DFT results

crystal; symmetry; case; theory; remark; result
CaMgAg₃AuIn₂; Cm; -; mBEEF; -; density of states within about 0.4 eV of the Fermi level 0.305 states/eV per atom
BaCaZnTe₃; Cmcm; neutral Va_Zn center, 36-atom cell; DFT-r2SCAN; doubtful: the moment doesn't fit the electron count, so bands are partly filled on this k-mesh; "net spin moment of the cell 1.354 μB; largest spin moment on one atom 0.380 μB"